At the GGA-PBEsol level, Sc$_{4}$Ba$_{3}$O$_{9}$ (space group R3) (fixed Sr$_{3}$Sc$_{4}$O$_{9}$ cell) shows a harmonic mean of the directional hole effective masses of 1.171 m0.

At the rev-vdW-DF2 level, MoHfSnS$_{6}$ (space group P3m1) shows an average volume per atom of 20.7 Å^3/atom.

At the r2SCAN meta-GGA level, AsNaO₆Sc₂ (space group R3) shows an average volume per atom of 11.3 Å^3/atom.

According to SOGGA, CoCu$_{2}$GeSe$_{4}$ (space group I$\bar{4}$2m) (remark: not the ground state) has a formation enthalpy of -0.14 eV per atom.

According to GGA-PBEsol, Na$_{2}$CsAsSe$_{4}$ (space group I$\bar{4}$2m) has an arithmetic mean of the Voigt and Reuss shear moduli of 6.58 GPa, a Young's modulus (Voigt–Reuss–Hill average) of 17.72 GPa, an elastic tensor component C$_{11}$ of 39.21 GPa, an elastic tensor component C$_{12}$ of 18.34 GPa and an elastic tensor component C$_{13}$ of 11.17 GPa.

According to r2SCAN+SOC, HgTa$_{3}$N (space group Cmcm) has an electronic density of states near the Fermi level (within about 0.2 eV) of 0.368 states/eV per atom.

At the HSE06 hybrid DFT level, HgMgGe$_{2}$P$_{4}$ (space group I$\bar{4}$) shows an electron effective mass m* of 0.14 m0.

At the GGA-PBEsol level, CrPd2PtNi4 (space group P4/mmm) (remark: not the ground state; doubtful) shows a magnetocrystalline anisotropy energy (MAE, easy axis positive) of 0.107 meV atom⁻¹ and a MAE density (easy axis if positive) of 1.398 MJ/m³.